First-principles data

With DFT (r2SCAN), we obtain for calcite-type SrCO3 [R-3c] a magnetic moment of 0.00 Bohr magnetons per atom.

Calculations on VNi5Ge3 [P63/mcm] with DFT (r2SCAN) yield a calculated density of 8.68 g/cm^3, an energy relative to the most stable decomposition products of 34 meV per atom, a cohesive energy per atom of 4.67 eV/atom and a DOS(E_F) of 0.49 per eV per atom.

With DFT (r2SCAN), we obtain for Ga8Ge(010) surface [Fmmm] a vacuum work function of 4.04 eV.

Calculations on LaO4Ta [P2/c] with hybrid DFT (HSE06) yield a magnetic moment of 0.00 Bohr magnetons per atom.

With RPBE, we obtain for L12 GeNi3(111) surface (slab: large) an E_ads(H) from RPBE of -0.78 eV, an energy of adsorption of CH3 (GGA-RPBE) of 0.50 eV and a RPBE-calculated ΔE_ads(H) − ΔE_ads(CH3) of -1.28 eV.

With DFT (r2SCAN), we obtain for In3Rh5 [Cmmm] a shear modulus of elasticity of 57 GPa and a Young's modulus of elasticity of 155 GPa.

Calculations on LaSi2(210) surface [P4_332] with DFT (r2SCAN) yield a vacuum work function of 3.48 eV.

With DFT (r2SCAN), we obtain for a neutral missing nitrogen atom (Va(N)) in N5Ta2V [Cmcm] (under nitrogen-rich conditions) a defect formation energy of -0.47 eV.

Calculations on As2SiTe4 [P4_2/m] with DD-RSH-CAM with spin-orbit coupling yield a computed DD-RSH-CAM E_g(min. direct) − E_g(fundamental) of 0.10 eV.

With r2SCAN+rVV10, we obtain for BrCd2HS2 [P2_1/m] a volume of 24.3 Å3/atom.

Calculations on Ag2BeSnO4 [I-4] with r2SCAN+rVV10 yield a volume of 12.8 Å3/atom.

Calculations on Ca8NiO72Sr16Ti23 [P4/mmm] with DFT (r2SCAN) yield a volume of 11.7 Å3/atom.